DFT results

formula, functional, shortest bond from adsorbate C to surface Ru [Å], longest C-C bond length within the adsorbate [Å]
cyclic surface species [C(C(CH2)2)CHCHC(CH3)CHCH] on Ru(10-15), rev-vdW-DF2, 2.12, 1.51